According to r2SCAN on HSE06 geometries, Tc on In's site in bixbyite In2O3 [Ia-3] (charge +1, spin 3/2, on the In site with 6 O at a mean 2.18 Å, about S6 symmetry, nucleus: In with 6 O at 2.12 to 2.27 Å, 3.35 Å from the atom with the most spin, mean of 6 alike) has a C$_Q$(¹¹⁵In) of 139 MHz and a N↑ − N↓ in the atom's Voronoi cell of 0.011 electrons.